1. Mg4STeSe2 (Amm2): HSE frequency of the highest optical mode at Γ in the computed cell 318.9 cm^-1, mixing enthalpy with respect to Amm2 Mg4STe3 and Amm2 Mg4SSe3 17.05 meV atom⁻¹
2. Ta3W3Li4 (Amm2, #38): MACE-MPA-0 (machine-learned potential) (remark: doubtful: it relaxed to a cell whose proportions differ from the given one's by over 8%) frequency of the highest optical mode at Γ in the computed cell 357.6 cm^-1
3. ZrS2 (P63mc, #186): r²SCAN+D3(BJ) frequency of the highest optical mode at Γ in the computed cell 354.2 cm^-1
4. HfTaPt4 (Cmmm, #65): MACE-MPA-0 (machine-learned potential) frequency of the highest optical mode at Γ in the computed cell 155.7 cm^-1
5. La2O2S (Pnnm, #58): GGA-PBEsol frequency of the highest optical mode at Γ in the computed cell 557.5 cm^-1
6. Si5GeP8 (Cc, #9): r²SCAN frequency of the highest optical mode at Γ in the computed cell 530.3 cm^-1, mixing enthalpy with respect to P31c Si3P4 and P31c Ge3P4 3.115 meV atom⁻¹
7. ZrSi2C3 (Imm2, #44): HSE frequency of the highest optical mode at Γ in the computed cell 812.0 cm^-1
8. Ca4Si2Se7S (Pm, #6): PET-OMat-S (machine-learned potential) frequency of the highest optical mode at Γ in the computed cell 465.1 cm^-1, mixing enthalpy with respect to Ama2 Ca2SiS4 and Ama2 Ca2SiSe4 -5.754 meV atom⁻¹
9. MgHg3Te4 (P-43m, #215): r²SCAN frequency of the highest optical mode at Γ in the computed cell 242.1 cm^-1
10. YAuS2 (C2/m, #12): r²SCAN frequency of the highest optical mode at Γ in the computed cell 403.2 cm^-1
11. La2SSeH2 (P-3m1): r²SCAN frequency of the highest optical mode at Γ in the computed cell 1081 cm^-1
12. BeZn3S4 (P-43m, #215): GGA-PBEsol frequency of the highest optical mode at Γ in the computed cell 505.6 cm^-1, polycrystalline Poisson's ratio ν (Hill average) 0.291, longitudinal wave velocity of the polycrystalline aggregate 5.938 km/s, aggregate shear-wave velocity V_S 3.221 km/s, Debye temperature (elastic) 409.4 K
13. RbCdIrBr5Cl (P1, #1): HSE frequency of the highest optical mode at Γ in the computed cell 299.6 cm^-1, mixing enthalpy with respect to P312 RbCdIrCl6 and P312 RbCdIrBr6 0.103 meV atom⁻¹
14. KNaCu2Se2 (P-3m1): GGA-PBEsol frequency of the highest optical mode at Γ in the computed cell 225.4 cm^-1
15. ZnTlF3 (Pm-3m): r²SCAN frequency of the highest optical mode at Γ in the computed cell 477.1 cm^-1
16. Sb2S3 (P-1, #2): PET-OMat-S+D3(BJ) (machine-learned potential) frequency of the highest optical mode at Γ in the computed cell 336.0 cm^-1
17. Mg4Bi2AsPO12 (Amm2, #38): r²SCAN frequency of the highest optical mode at Γ in the computed cell 1109 cm^-1
18. Ag2HfBr2Cl4 (C2/m, #12): HSE06+D3 frequency of the highest optical mode at Γ in the computed cell 306.9 cm^-1, mixing enthalpy with respect to P-31m Ag2HfCl6 and P-31m Ag2HfBr6 -2.148 meV atom⁻¹
19. TiGeO4 (F-43m, #216): r²SCAN frequency of the highest optical mode at Γ in the computed cell 1051 cm^-1
20. AuC4N3 (Ima2, #46): rVV10 frequency of the highest optical mode at Γ in the computed cell 2253 cm^-1
21. Mg2AgPd2Sn (C2/m): PET-MAD-S 1.6 (machine-learned potential) frequency of the highest optical mode at Γ in the computed cell 263.1 cm^-1, mixing enthalpy with respect to P-3m1 Mg2Pd3Sn and P-3m1 Mg2Ag3Sn 2.336 meV atom⁻¹
22. AcLaTl2Se3S (Pm, #6): HSE frequency of the highest optical mode at Γ in the computed cell 207.4 cm^-1, mixing enthalpy with respect to P2/m AcLaTl2Se4 and P2/m AcLaTl2S4 2.097 meV atom⁻¹
23. KRb3Ag4Se4 (I4mm, #107): HSE frequency of the highest optical mode at Γ in the computed cell 137.5 cm^-1, mixing enthalpy with respect to P4/nmm KAgSe and P4/nmm RbAgSe 1.899 meV atom⁻¹
24. Zr4FeNi (I422, #97): EAM (force field) (remark: doubtful: it relaxed to a cell whose proportions differ from the given one's by over 8%) frequency of the highest optical mode at Γ in the computed cell 264.6 cm^-1